Simulation summary

CuGa15Si16O48 (P31m); r²SCAN; net moment: 0.0 μB per atom
CaLaNi (Cmcm); r²SCAN; bulk modulus: 31 GPa
Al2Si2O7 (C2/c), interstitial Al; the study of a defect (r2SCAN, against HSE06's band edges); defect's formation energy in mid-gap, under the growth that favours it: 3.01 eV; interstitial's formation energy in mid-gap, from its element: 1.51 eV
Rb4AuI3 (Cmmm), neutral I vacancy, I-rich; r2SCANh; defect formation energy: 3.7 eV
InSbTe4 (C2/m); HSE06; calculated band gap: 0.0 eV
Ba<sub>4</sub>ZrO<sub>6</sub> (R-3c); DD-RSH-CAM with spin-orbit coupling; calculated band gap: 5.8 eV
Li2CuW2O8 (P-1); r2SCAN+U; density: 6.85 g/cm³; energy above competing phases: -12 meV/atom
Tl2BeGeTe4 (I-42m); r²SCAN; volume: 31 Å³ per atom
Ca<sub>3</sub>Pt<sub>8</sub>Hg(01-12) (R3m); r2SCAN+rVV10; surface energy: 1.7 J/m²
BiV<sub>3</sub>O<sub>9</sub> (C222<sub>1</sub>); r²SCAN; density: 4.22 g/cm³; energy above competing phases: 44 meV/atom; cohesive energy: 5.49 eV/atom
V4C3 (R-3m), (10-17) surface; r²SCAN; surface energy: 1.9 J/m²
Pd<sub>2</sub>ZrGa(331) (Fm-3m); r²SCAN; work function: 4.3 eV